DFT-PBEsol gives LiLaTe$_{2}$ [P$\bar{3}$m1] (remark: without LO-TO splitting) an ω$_{max}$(Γ) of 282 cm⁻¹.

DFT (LDA) gives MgZn$_{2}$S$_{2}$Se [Imm2] (in the CdZn$_{2}$S$_{2}$Se lattice) a calculated minimum direct energy gap of 1.682 eV.

HSE03 gives BaKAuF6 [C2] an average electron effective mass of 4.62 m_e.

DFT-r2SCAN gives LiSb$_{3}$O$_{4}$Br$_{2}$ [Amm2] an E$_{f}$ of -1.4 eV atom⁻¹.